DFT results

the surface step BH₂OC(CH₃)(CHC(CH₃)(O))* → BHOC(CH₃)(CHC(CH₃)(O))* + H* on the Ru(0001) surface was studied in RPBE//rev-vdW-DF2 (remark: not checked against measurements), where its reaction energy (each species adsorbed separately) equals -0.23 eV.